* Pd$_{5}$MgTe (space group P4/mmm), (001) surface: RPBE adsorption energy of H by RPBE -0.58 eV, adsorption energy of S by RPBE -1.477 eV, adsorption energy of H less that of S by RPBE 0.90 eV
* LiMg3Ga8 (space group P3m1), (10-11) surface: RPBE (remark: relaxed again to a volume 9% larger than its try's) adsorption energy of H by RPBE 0.14 eV
* WC-type ZrTe, (21-31) surface: RPBE adsorption energy of H by RPBE -0.78 eV, adsorption energy of OOH by RPBE 2.162 eV, adsorption energy of H less that of OOH by RPBE -2.94 eV
* Cd3ZnS4 (space group Pmn21): RPBE adsorption energy of H by RPBE 0.99 eV, adsorption energy of H2O by RPBE -0.42 eV, adsorption energy of H less that of H2O by RPBE 1.41 eV